DFT results

the reaction cyclo[CCCCHCH]* → CCHCHCC* on Ru(10-15) was studied in rev-vdW-DF2, where its dTS(C–C) of the breaking bond equals 1.91 Å, its modulus of the imaginary harmonic frequency of the transition structure on a rigid slab equals 324 cm-1, its net atomic Bader charges summed over the adsorbate in the transition state equals -1.14 e and its ZPE difference between transition state and initial state equals -0.05 eV.